Computed values

According to r²SCAN ΔSCF on r²SCAN+rVV10 geometries, a surface Rh atom (bonded to 9 Rh, and to Ti of the adsorbate; level with the adsorbate-free surface's top heavy atom) beside intact adsorbed TiF4 on bare Rh(111) (coverage 1.01 per nm²) (remark: its lab check passed, but had no case like this) has a core-level Rh 3d5/2 binding energy (from the Fermi level, calibrated to one measured line) of 306.98 eV, a core-level Rh 3d5/2 binding-energy shift (relative to the substrate's own line) of -0.24 eV, an initial-state part of the Rh 3d5/2 shift (relative to the substrate's own line) of -0.54 eV and a final-state (screening) part of the Rh 3d5/2 shift (relative to the substrate's own line) of 0.30 eV.